Crystal  Space group  Method  Remark  Bulk/shear modulus ratio  Longitudinal sound velocity [km s⁻¹]  Transverse acoustic velocity [km s⁻¹]  Average acoustic velocity [km s⁻¹]  Debye temperature [K]  Minimum lattice thermal conductivity [W/(m·K)]
Ba3ScB9O18  #176  r2SCAN meta-GGA  -  1.78  5.30  3.01  3.34  438  1.2
ZrPt7Si2  #139  r2SCAN meta-GGA  metallic, and in good metals electrons carry most of the heat  2.64  4.70  2.36  2.65  314  0.83
Ba3CuRu2O9  #12  r2SCAN meta-GGA  -  1.97  5.85  3.22  3.58  453  1.2
Cu3GeSeS3  #8  r2SCAN meta-GGA  metallic, and in good metals electrons carry most of the heat  2.61  5.07  2.55  2.86  321  0.80